Simulation summary

We ran PBEsol on SnLa$_3$N$_2$ [I4/mmm, tetragonal] (cell parameters taken from La$_3$SnO$_2$) and found that its density of states N(E) averaged over approximately E$_F$ ± 0.2 eV is 0.601 states/eV per atom.
When Rh$_2$MgS$_4$ [Fd-3m, cubic] is calculated with PET-OMat-S (machine-learned potential), the volume per atom is 18.7 Å³/atom.
We ran rVV10 on face-centered cubic Ar (under 4 GPa) and found that its volume per atom is 25.4 Å³/atom.
We ran MACE-MPA-0 (machine-learned potential) on Ni$_2$Pd$_3$La [P6/mmm, hexagonal] and found that its formation energy is -0.44 eV atom⁻¹.